At the r2SCAN level, BaPdAuIn2 (P4/nmm) shows an In 5s electron count per atom (filled states) of 1.4, an occupied In 5s band centre relative to E_F of -5.42 eV, an In 5p electron count per atom (filled states) of 2.3 and an occupied In 5p band centre relative to E_F of -2.54 eV. At the r2SCAN level, HfNiRhGa (F-43m) shows a Ga 4s electron count per atom (filled states) of 1.1, an occupied Ga 4s band centre relative to E_F of -7.61 eV, a Ga 4p electron count per atom (filled states) of 2.5 and an occupied Ga 4p band centre relative to E_F of -3.68 eV. At the r2SCAN level, MnAl2Ge (Cmcm) shows a Ge 4p electron count per atom (filled states) of 2.8 and an occupied Ge 4p band centre relative to E_F of -4.09 eV. At the r2SCAN+U level, Cd2Fe(PO4)2 (P-1) shows an O 2p electron count per atom (filled states) of 5.1 and an O 2p-band center vs. VBM (occupied states) of -3.95 eV. According to r2SCAN+rVV10, K2Hf(OH)6 (R-3) has a K 3p electron count per atom (filled states) of 6.0, a K 3p-band center vs. VBM (occupied states) of -11.09 eV, a Hf 5d electron count per atom (filled states) of 1.8, a Hf 5d-band center vs. VBM (occupied states) of -2.90 eV, an O 2p electron count per atom (filled states) of 5.1 and an O 2p-band center vs. VBM (occupied states) of -1.81 eV. According to r2SCAN+U+rVV10, Tl2NiCl8 (C2/m) has a Tl 6s electron count per atom (filled states) of 1.0, a Tl 6s-band center vs. VBM (occupied states) of -5.72 eV, a Tl 6p electron count per atom (filled states) of 1.3, a Ni 3d electron count per atom (filled states) of 8.3, a Ni 3d-band center vs. VBM (occupied states) of -2.78 eV and a Cl 3p electron count per atom (filled states) of 5.4. According to r2SCAN+rVV10, Nb(O2)F5 (Imm2) has a Nb 4d electron count per atom (filled states) of 2.2, a Nb 4d-band center vs. VBM (occupied states) of -5.96 eV, an O 2p electron count per atom (filled states) of 3.7, an O 2p-band center vs. VBM (occupied states) of -4.47 eV, a F 2p electron count per atom (filled states) of 5.4 and a F 2p-band center vs. VBM (occupied states) of -4.55 eV. At the r2SCAN level, schoenite (K2Mg(SO4)2·6H2O) shows an O 2p electron count per atom (filled states) of 5.0 and an O 2p-band center vs. VBM (occupied states) of -2.87 eV. According to r2SCAN, CoZr4S8 (C2/m) has a Co 3d electron count per atom (filled states) of 7.7, an occupied Co 3d band centre relative to E_F of -2.07 eV, a Zr 4d electron count per atom (filled states) of 2.7, a S 3p electron count per atom (filled states) of 4.6 and an occupied S 3p band centre relative to E_F of -4.03 eV. According to r2SCAN, Mn6AlGe (P4/mmm) has a Mn 3d electron count per atom (filled states) of 5.7, an occupied Mn 3d band centre relative to E_F of -2.82 eV, an Al 3p electron count per atom (filled states) of 2.7, an occupied Al 3p band centre relative to E_F of -3.49 eV, a Ge 4s electron count per atom (filled states) of 1.5 and an occupied Ge 4s band centre relative to E_F of -9.40 eV. According to r2SCAN, Sc12Co6Te (Im-3) has a Te 5p electron count per atom (filled states) of 4.7 and an occupied Te 5p band centre relative to E_F of -4.79 eV. At the r2SCAN level, Ca2AgZn6 (Fm-3m) shows an Ag 4d electron count per atom (filled states) of 9.9, an occupied Ag 4d band centre relative to E_F of -5.27 eV, a Zn 3d electron count per atom (filled states) of 10 and an occupied Zn 3d band centre relative to E_F of -7.48 eV. According to r2SCAN+rVV10, Ge2IrTe2Se2 (C2/m) has a Ge 4s electron count per atom (filled states) of 1.5, an occupied Ge 4s band centre relative to E_F of -8.46 eV, a Ge 4p electron count per atom (filled states) of 2.4, an Ir 5d electron count per atom (filled states) of 8.1, an occupied Ir 5d band centre relative to E_F of -2.93 eV and a Te 5s electron count per atom (filled states) of 1.8. According to r2SCAN+rVV10, C19H10AuClF4NPS (P-1) has a Cl 3p electron count per atom (filled states) of 5.6, a Cl 3p-band center vs. VBM (occupied states) of -1.26 eV, a F 2p electron count per atom (filled states) of 5.2 and a F 2p-band center vs. VBM (occupied states) of -6.20 eV. According to r2SCAN, Au2AgIn (I4/mmm) has an In 5p electron count per atom (filled states) of 2.5 and an occupied In 5p band centre relative to E_F of -3.89 eV. At the r2SCAN+rVV10 level, C16H18AuCl2NO2 (P-1) shows a C 2p electron count per atom (filled states) of 2.8, a C 2p-band center vs. VBM (occupied states) of -4.71 eV, an O 2p electron count per atom (filled states) of 4.7, an O 2p-band center vs. VBM (occupied states) of -3.05 eV, a Cl 3p electron count per atom (filled states) of 5.1 and a Cl 3p-band center vs. VBM (occupied states) of -3.01 eV.